Calculated properties

crystal & space group & method & result \\
\hline
CNPt$_{4}$Zr$_{4}$ & C2/m, monoclinic & DFT-PBEsol & density 11.20 g/cm³; mean distance to the nearest neighbour 2.312 Å; lattice constant a 19.50 Å; lattice constant b 2.872 Å; lattice constant c 6.279 Å; β of the conventional cell 98.94 ° \\
cadmium zirconate & R$\bar{3}$c, rhombohedral & DFT-HSE06 & density 6.453 g/cm³; mean distance to the nearest neighbour 2.117 Å; lattice constant a 5.594 Å; lattice constant c 14.34 Å; mean distance from the Cd site to its 3 nearest neighbours 2.186 Å \\
Fe$_{4}$Ge$_{4}$SrZr & C2/m, monoclinic & DFT-PBEsol & density 7.206 g/cm³; mean distance to the nearest neighbour 2.445 Å; lattice constant a 11.16 Å; lattice constant b 4.041 Å; lattice constant c 7.633 Å; β of the conventional cell 112.0 ° \\
AlB$_{2}$InN$_{4}$ & I$\bar{4}$2m, tetragonal & DFT-HSE06 & density 5.102 g/cm³; mean distance to the nearest neighbour 1.738 Å; lattice constant a 4.065 Å; lattice constant c 8.642 Å; mean distance from the Al site to its 4 nearest neighbours 1.871 Å \\
B$_{4}$ReU & Cmmm, orthorhombic & DFT-PBEsol & density 12.89 g/cm³; mean distance to the nearest neighbour 1.967 Å; lattice constant a 7.258 Å; lattice constant b 9.291 Å; lattice constant c 3.571 Å; mean distance from the Re site to its 10 nearest neighbours 2.351 Å \\
CoCu2Pt2Pd4 & Imm2 & DFT-PBEsol & density 13.54 g/cm³; mean distance to the nearest neighbour 2.604 Å; lattice constant a 3.815 Å; lattice constant b 8.051 Å; lattice constant c 7.998 Å; mean distance from the Co site to its 12 nearest neighbours 2.646 Å \\
CoMoPt$_{2}$ & Cmcm, orthorhombic & DFT-PBEsol & density 16.42 g/cm³; mean distance to the nearest neighbour 2.630 Å; lattice constant a 5.338 Å; lattice constant b 9.443 Å; lattice constant c 4.375 Å; mean distance from the Pt site to its 12 nearest neighbours 2.700 Å \\
AlCaIrTi & F$\bar{4}$3m, cubic & DFT-HSE06 & density 7.657 g/cm³; mean distance to the nearest neighbour 2.786 Å; lattice constant a 6.435 Å; mean distance from the Ca site to its 8 nearest neighbours 2.786 Å \\